Simulation summary

compound & case & theory & remark & result \\
\hline
complex of SiH2ICH2CH3 with Al(C2H5)2I formed when SiH2I2 and Al(C2H5)3 exchange ligands in the gas phase & singlet state & r²SCAN-D4//ωB97X-D3(BJ) & not checked against measurements & enthalpy at 298 K relative to the separated reactants -142.7 kJ/mol \\
zincblende ZnS & silver interstitial (Ag_i) & r2SCAN meta-GGA & - & Bader charge of the Ag atom (defect charge +1) 0.33 e; Bader charge of the Ag atom (defect charge -1) 0.33 e \\
OH-terminated α-cristobalite SiO2(101) bearing 4.9 single Si–OH groups per square nanometer & C atom (in a molecule with no bond to the surface; bonded to 4 C) of intact adsorbed dicobalt hexacarbonyl tert-butylacetylene, surface concentration Γ = 0.61 nm⁻² & r²SCAN on r²SCAN+rVV10 geometries & - & Bader charge of C (ground state) 0.14 e; Bader charge of C (with the core hole, counting its charge) -0.99 e; adsorbate's gain of Bader electrons with the core hole (which overstates the charge transfer) 0.04 \\
the reaction CH3CH2C* → CH3CHC* + H* on Al-terminated D023-ZrAl3(110) & - & rev-vdW-DF2 & - & C-H distance in the transition state (breaking bond) 1.60 Å; magnitude of the transition state's imaginary frequency (rigid slab) 563 cm-1; net Bader charge on the adsorbate in the transition state -2.13 e; zero-point correction to the forward barrier -0.16 eV \\